{"formula": "Ru-site P at the [1-10] symmetric tilt Σ3 (112) grain boundary in CsCl-type RuAl", "case": "solute replacing Ru at 1.3 Å from the GB plane, coverage of 1 atom per 0.87 nm²", "xc": "r2SCAN", "remark": "not checked against measurements; the host has moments that may be an artifact", "E_seg vs. substitutional solute in bulk RuAl (E_seg < 0: segregation favored) [eV]": -1.03}